First-principles data

Formula  Space group  Case  Theory  V/N [Å^3/atom]
GaAlO3  R-3c, rhombohedral  -  MACE-MPA-0 (machine-learned potential)  9.5
Pt4GeSi3  Cmc2_1, orthorhombic  biaxial ε∥ = -1%, (001) plane  GGA-PBEsol  15.1